Simulation summary

Compound, Symmetry, System, Functional, Remark, Result, experimental value
Pt₃TeS₄Se, -, "P_S (site 1 of 2) in a sheet, site fraction 1/16", HSE, doubtful, work function 5.3 eV, -
ScCu₃Ga₂, #194, "neutral Gaᵢ, 36 atoms per supercell", HSE, -, density of states within about 0.4 eV of the Fermi level 0.257 states/eV per atom, -
ZrTaTiWC₄, #8, -, TPSS, -, calculated band gap 0.0 eV, -
NaSrBi, #189, "(101̄0)-oriented surface, slab thickness = 14.4 Å", HSE, -, calculated smallest direct gap 0.667 eV, -
PdAg₃, #59, "neutral Pd_Ag (site 2 of 2), 32 atoms per supercell", GGA-PBEsol, -, density of states within about 0.4 eV of the Fermi level 0.293 states/eV per atom, -
Au₂AgAl, #123, "neutral Al_Au, 32-atom cell, chemical potentials of the pure elements", PET-OMat-S (machine-learned potential), -, defect formation energy 0.3 eV, -
Y3RuGa3Ge2, P31m, "neutral Ge-on-Ga antisite, 27-atom cell, from the pure elements", r²SCAN, -, defect formation energy 0.3 eV, -
Ni₆Ga₈Al, #148, -, MACE-MPA-0 (machine-learned potential), -, volume 14 Å³/atom, -
CaNi4Ga6, P-6m2, -, HISS, -, calculated band gap 0.0 eV, -
Ca₂ScCu₉, #12, -, GGA-PBEsol, -, density of states within about 0.4 eV of the Fermi level 0.544 states/eV per atom; shear modulus (Hill average) 40.79 GPa; Young's modulus (Hill average) 107.6 GPa; Poisson's ratio (Hill average) 0.319; longitudinal speed of sound in a polycrystal 4.866 km/s; transverse speed of sound in a polycrystal 2.509 km/s, -
CaCrP₂O₇, #2, -, HSEsol, not the ground state, calculated widest gap near the Fermi level 4.067 eV; calculated gap between filled and empty levels 4.067 eV; largest spin moment on one atom 3.308 μB, -
RbBrCl₂, #166, "neutral V_Cl, 48 atoms per supercell", mBEEF, -, net spin moment of the cell 1.003 μB; largest spin moment on one atom 0.458 μB, -
TiS2, C2/m, -, r²SCAN, doubtful: the gap is so narrow that the bands may be crossed or inverted, calculated band gap 0.1 eV, "TiS2 (P-3m1): band gap = 0.2 eV (approximate, degenerate semiconductor)"
Ti₂V₃C₄, #12, "Mn_V (6-fold site), site fraction 1/9", GGA-PBEsol, -, density of states within about 0.4 eV of the Fermi level 0.462 states/eV per atom; spin polarisation near the Fermi level 5.03 %; net spin moment of the cell 1.498 μB; largest spin moment on one atom 1.422 μB, -
GeO2, Pna21, "(010) surface, 7.2 Å film", r2SCAN+rVV10, -, electron affinity 5.2 eV, -
Mo3Co2PtAl2, Pm, "neutral Al-on-Pt antisite, 32-atom cell", LDA, -, density of states within about 0.4 eV of the Fermi level 0.945 states/eV per atom; net spin moment of the cell 0.010 μB; largest spin moment on one atom 0.005 μB, -
WRh₂Co, #40, -, optB88-vdW, -, calculated band gap 0.0 eV, -
Ti₄InGeN₂, #187, "(112̄0)-oriented surface, slab thickness = 6.0 Å", r²SCAN, -, work function 3.6 eV, -
Ge₄SiC, #119, -, r²SCAN, -, lattice constant a 3.715 Å; lattice constant c 15.97 Å, -
Co2P2O7, P21/c, "(010) surface, 9.7 Å film", r2SCAN+rVV10, not the ground state, net moment 0.5 μB/atom, -
Sr₃CuPtO₆, #15, "Cr_Pt, site fraction 1/4", PBEsol+U, not the ground state, net spin moment of the cell 6 μB; largest spin moment on one atom 2.093 μB, -
Ga₄As₃Bi, #5, "Zn_Ga (next to 2 As and 2 Bi), site fraction 1/24", r²SCAN, doubtful, net spin moment of the cell 0.250 μB; largest spin moment on one atom 0.031 μB, -
Mg5YAg6, P2/m, "(001) surface, 14.2 Å film", HSE, -, work function 4.0 eV, -
BFN (Ba₂FeNbO₆), #225, -, SCAN, not the ground state, net moment 0.5 μB/atom, -